First-principles data

* unmodified NiAl (110) surface, ordered monolayer of the carboxylic acid C7H5F9O2 (R-COOH → RCOO* + ½ H2, R = 1H,1H,2H,2H-perfluorohexyl), 2.89 molecules per nm², 1 per cell: rev-vdW-DF2 (remark: this kind of calculation missed its lab check; such changes were mostly too negative) ΔΦ 0.09 eV
* a-InGaZnO (In:Ga:Zn = 1:3:2), O atom (bonded to 2 Ga and 2 Zn; 2.63 Å from the defect) at interstitial H (charge -1; as H on metal; nearest metals Ga at 1.6 Å, Zn at 2.3 Å, Zn at 2.4 Å, Ga at 2.7 Å and Zn at 3.1 Å): DFT (r2SCAN) (remark: such values missed their lab check; a learned potential made the glass; usually not the lowest form at this charge) ¹⁷O quadrupole coupling constant (C_Q) 3.25 MHz, electric field gradient asymmetry parameter 0.71
* gaseous InMe(NMe2)2, name: bis(dimethylamido)(methyl)indium: binary-encounter-Bethe (BEB) theory on G0W0 levels//ωB97X-D3(BJ) (remark: not checked against measurements) electron-impact total ionization cross section (TICS) at 50 eV 24.3 Å², electron-impact total ionization cross section (TICS) at 70 eV 25.7 Å², electron-impact total ionization cross section (TICS) at 100 eV 25.0 Å², electron-impact total ionization cross section (TICS) at 200 eV 19.9 Å², electron-impact total ionization cross section (TICS) at 500 eV 11.8 Å², electron-impact total ionization cross section (TICS) at 1000 eV 7.21 Å²
* amorphous In-Ga oxide (In:Ga = 1:5), O atom (bonded to 1 In and 2 Ga; 3.18 Å from the defect) at an O vacancy (charge 0; the missing O was bonded to 1 In and 2 Ga; nearest metals Ga at 1.4 Å, In at 2.0 Å, Ga at 2.7 Å, Ga at 2.9 Å and Ga at 3.3 Å): DFT (r2SCAN) (remark: not checked against measurements; a learned potential made the glass; with the core hole its sign may differ) initial-state chemical shift of the O 1s binding energy from its mean in the defect-free film 0.40 eV, O 1s binding energy shift without final-state effects, relative to the same atom in the absence of the defect 0.04 eV
* free-standing HfO2 slab (parent phase: polar orthorhombic Pca21, orientation: (001), cation layers: 6), polar axis c, 1×2 cell, with 2 × (OH⁻ added on the positive face and H⁺ added on the negative face), doped with 1 Mg for Hf and 1 O vacancy per 52 Å² cell, dopants in the outermost cation layer at the polarization's positive face: r2SCAN+rVV10 (remark: this method missed its lab check; the doped film is only metastable with the dopants in the middle; includes a lasting rearrangement of the host with the dopants in the middle; includes a rearrangement of a face with the dopants in the middle) ΔE_seg from the slab center, negative if favorable -0.189 eV per Mg
* AlN(0001), with three F for every four top Al atoms, C atom (bonded to 3 H and Si; one of 2 alike) of intact adsorbed SiMe3(NMe2), coverage 1.00 per nm²: r2SCAN+rVV10 (remark: the slab has an unscreened polarization field; a bond of the surface opens) length of the shortest carbon–hydrogen bond 1.09 angstrom, longest C–H bond 1.10 angstrom, bonded C–Si distance 1.86 angstrom, vertical distance above the highest heavy atom of the adsorbate-free surface 2.7 angstrom
* titanium(IV) oxide in I41/amd, anatase structure, in shear on (001) along [010], other stresses relaxed: DFT (r2SCAN) separation of the titanium–oxygen neighbours most extended by the load when sheared to 17.5% strain 2.130 angstrom
* interstitial Zn near the interface in model 2 of a-SiO2 on a-InGaZnO4, 3.9 Å into the amorphous SiO2 from interface 2, bonded to 3 O at charge +2, unbonded at charge 0: hybrid DFT (HSE06) (remark: one site in one model; shallow levels aren't counted; its depth differs with its charge) Fermi-level-independent charge state in the band gap of amorphous InGaZnO4 2 e